DFT results

With LC-ωPBE-D3(BJ)/SMD//B3LYP-D4, we obtain for the Si-Si bond-breaking attack of OH⁻(aq) on the Si(SiH₃)₃-SiH₃ cluster model of silicon (associative pathway, 3 additional explicit waters, etchant concentration 1 mol/L) (remark: this method missed its lab check) a Gibbs energy barrier at 25 °C (largest rise from the reactants or any minimum reached first) of 77.0 kJ/mol and a log10 of the Eyring rate per bond in s⁻¹ (25 °C, 1 mol/L of etchant) of -0.7.
With ωB97M-V/SMD//B3LYP-D4, we obtain for the aqueous oxidation of the Si-Ge bond of Si(GeH3)(OH)2-GeH3 (a cluster model of SiGe) by H2O2 (2 further explicit waters, etchant at 1 mol/L, multistep oxidation) (remark: this method missed its lab check; a lower path may exist; ωB97M-V's barriers for Ge and SiGe are far above those from measured etch rates) a Gibbs energy barrier at 25 °C (largest rise from the reactants or any minimum reached first) of 101.0 kJ/mol, a log10 of the Eyring rate per bond in s⁻¹ (25 °C, 1 mol/L of etchant) of -4.9 and a log10 of the second-order Eyring rate constant per bond in L mol⁻¹ s⁻¹ (25 °C, dilute limit) of -4.9.
Calculations on the aqueous cleavage of the Ge-H bond of GeH2(SiH3)-H (a cluster model of SiGe) by water (helped by NH3) (3 further explicit waters, etchant at 1 mol/L, direct path with no adduct) with PBE0-D3(BJ)/SMD//B3LYP-D4 (remark: this method missed its lab check; ωB97M-V's barriers for Ge and SiGe are far above those from measured etch rates) yield a Gibbs energy barrier at 25 °C (largest rise from the reactants or any minimum reached first) of 136.2 kJ/mol and a log10 of the Eyring rate per bond in s⁻¹ (25 °C, 1 mol/L of etchant) of -11.1.
Calculations on the aqueous oxidation of the Si-Sb bond of SiH2(OH)-SbH2 (a cluster model of antimony-doped silicon) by H2O2 with HCl (extra explicit H2O: 3, etchant: 1 M and preassociated, oxidation: multistep) with LC-ωPBE-D3(BJ)/SMD//B3LYP-D4 (remark: this method missed its lab check) yield a Gibbs energy barrier at 25 °C (largest rise from the reactants or any minimum reached first) of 113.6 kJ/mol and a log10 of the Eyring rate per bond in s⁻¹ (25 °C, 1 mol/L of preassociated etchant) of -7.1.
Calculations on HF₂⁻-mediated Si-Si bond rupture of Si(OH)₃-SiH₂BH₃⁻ in aqueous solution, a cluster model of p-type (B-doped) Si (3 additional explicit waters, etchant concentration 1 mol/L, associative mechanism, alternative to the lowest-energy path located) with LC-ωPBE-D3(BJ)/SMD//B3LYP-D4 (remark: this method missed its lab check; continuum solvation is poor at so high a charge) yield a Gibbs energy barrier at 25 °C (largest rise from the reactants or any minimum reached first) of 144.4 kJ/mol.
Calculations on the H₃O⁺-assisted cleavage of the Si–N bond of Si(NH₂)F₂-NHSiH₃ (a Si3N4 model cluster) by H₃PO₄ in water (3 extra explicit H2O, [preassociated etchant] = 1 M, associative mechanism) with ωB97M-V/SMD//B3LYP-D4 (remark: this method missed its lab check; probably overstates the barrier, as another protonated group would leave first; ωB97M-V's Si-N barriers are far below those from measured etch rates) yield a Gibbs energy barrier at 25 °C (largest rise from the reactants or any minimum reached first) of 54.3 kJ/mol and a log10 of the Eyring rate per bond in s⁻¹ (25 °C, 1 mol/L of preassociated etchant) of 3.3.
Calculations on Si–O bond cleavage in Si(C₂H₅)(CH₃)₂-OSiH₃ (silylated oxide or low-k film cluster model) by OH⁻ in aqueous solution (associative pathway, 3 additional explicit waters, etchant concentration 1 mol/L) with PBE0-D3(BJ)/SMD//B3LYP-D4 (remark: this method missed its lab check) yield a Gibbs energy barrier at 25 °C (largest rise from the reactants or any minimum reached first) of 79.2 kJ/mol and a log10 of the Eyring rate per bond in s⁻¹ (25 °C, 1 mol/L of etchant) of -1.1.
With LC-ωPBE-D3(BJ)/SMD//B3LYP-D4, we obtain for the aqueous-phase oxidation of GeH₂(OH)-TeGeH₃ (a model cluster for GeTe) with H₂O₂ at the Ge-Te bond (3 further explicit waters, etchant at 1 mol/L, a second alternative to the lowest path found, multistep oxidation) (remark: this method missed its lab check) a Gibbs energy barrier at 25 °C (largest rise from the reactants or any minimum reached first) of 144.7 kJ/mol.
With r2SCAN-D4/SMD//B3LYP-D4, we obtain for the Ti–O scission reaction between H₃PO₄ and a water-solvated titanium silicate cluster (Ti(OSiH₃)₂(OH)-OSiH₃) (3 addl. explicit H2O, 1 M etchant, alt. path (not lowest found), ligand association at the metal first) (remark: this method missed its lab check; rough, as a constrained structure stands in for a saddle; the metal has fewer neighbors than in many solids, so may react far more easily than its film; the metal may hold too few waters; ωB97M-V's barriers on metals are below measured ones; forms with a further bridge, which can be much lower, were left out) a Gibbs energy barrier at 25 °C (largest rise from the reactants or any minimum reached first) of 50.7 kJ/mol.
Calculations on the aqueous cleavage of the Ge-O bond of Ge(GeH3)2(OH)-OGeH3 (a cluster model of germanium's native oxide) by HF with H3O⁺ (microsolvated by 3 additional H2O, c(preassociated etchant) = 1 mol/L, competing associative path, not the lowest path found) with LC-ωPBE-D3(BJ)/SMD//B3LYP-D4 (remark: this method missed its lab check) yield a Gibbs energy barrier at 25 °C (largest rise from the reactants or any minimum reached first) of 20.9 kJ/mol.
With r2SCAN-D4/SMD//B3LYP-D4, we obtain for Si–N bond cleavage by aqueous HF₂⁻ in the silicon nitride cluster model Si(OH)₃-NHSiH₃ (6 additional explicit waters, etchant concentration 1 mol/L, associative mechanism, alternative to the lowest-energy path located) (remark: this method missed its lab check; ωB97M-V's Si-N barriers are far below those from measured etch rates) a Gibbs energy barrier at 25 °C (largest rise from the reactants or any minimum reached first) of 48.8 kJ/mol.
With r2SCAN-D4/SMD//B3LYP-D4, we obtain for the oxidative reaction of CH3C(O)OOH with the Si–H bond of SiH(SiH₃)F–H (a molecular model of silicon) in aqueous medium (stepwise oxidation mechanism, 3 additional explicit waters, etchant concentration 1 mol/L) (remark: this method missed its lab check) a Gibbs energy barrier at 25 °C (largest rise from the reactants or any minimum reached first) of 39.1 kJ/mol and a log10 of the Eyring rate per bond in s⁻¹ (25 °C, 1 mol/L of etchant) of 5.9.
Calculations on the wet chemical oxidation of the Si-Si bond of SiF₃-SiH(SiH₃)₂ (Si cluster model) with aqueous H₂O₂ (stepwise oxidation mechanism, 3 additional explicit waters, etchant concentration 1 mol/L) with r2SCAN-D4/SMD//B3LYP-D4 (remark: this method missed its lab check) yield a Gibbs energy barrier at 25 °C (largest rise from the reactants or any minimum reached first) of 27.5 kJ/mol and a log10 of the Eyring rate per bond in s⁻¹ (25 °C, 1 mol/L of etchant) of 8.0.
Calculations on the aqueous oxidation of the Si-H bond of Si-H at a corner of a ten-atom cage cut from silicon and capped with H, as on a (111) face (a cluster model of silicon) by peracetic acid with HF (3 extra waters included explicitly, relative to the preassociated etchant at 1 M, single-step oxidation path) with ωB97M-V/C-PCM//B3LYP-D4 (remark: this method missed its lab check) yield a Gibbs energy barrier at 25 °C (largest rise from the reactants or any minimum reached first) of 142.6 kJ/mol and a log10 of the Eyring rate per bond in s⁻¹ (25 °C, 1 mol/L of preassociated etchant) of -12.2.
With r2SCAN-D4/SMD//B3LYP-D4, we obtain for aqueous-phase scission of the gallium–nitrogen bond in GaF₂(H₂O)-NHGa(OH)₂(H₂O) (a molecular model for GaN) by the OH⁻ ion (3 additional explicit water molecules, 1 M etchant, hydrolysis) (remark: this method missed its lab check; the metal has fewer neighbors than in many solids, so may react far more easily than its film; the metal may hold too few waters; ωB97M-V's barriers on metals are below measured ones; forms with a further bridge, which can be much lower, were left out) a Gibbs energy barrier at 25 °C (largest rise from the reactants or any minimum reached first) of 53.6 kJ/mol and a log10 of the Eyring rate per bond in s⁻¹ (25 °C, 1 mol/L of etchant) of 3.4.
Calculations on Ge-Si bond oxidation by H₂O₂ + HCl in water (SiGe, cluster model Ge(SiH₃)₂(OH)-SiH₃) (extra explicit H2O: 3, etchant: 1 M and preassociated, oxidation: multistep) with r2SCAN-D4/SMD//B3LYP-D4 (remark: this method missed its lab check; ωB97M-V's barriers for Ge and SiGe are far above those from measured etch rates) yield a Gibbs energy barrier at 25 °C (largest rise from the reactants or any minimum reached first) of 68.8 kJ/mol and a log10 of the Eyring rate per bond in s⁻¹ (25 °C, 1 mol/L of preassociated etchant) of 0.7.